Computed values

tetragonal SiGe3O8 in No. 81, biaxially strained by +1.2% in the (001) plane
functional: r²SCAN
remark: without LO-TO splitting
highest zone-center phonon: 1045 cm-1